r2SCAN gives C<sub>i</sub> in diamond cubic elemental silicon [Fd-3m] (charge state -1, Cs symmetry) a mean distance from C to 3 Si neighbours (for the defect's C, 64-site cell, one k-point) of 1.785 Å and a net spin moment of 1 μB.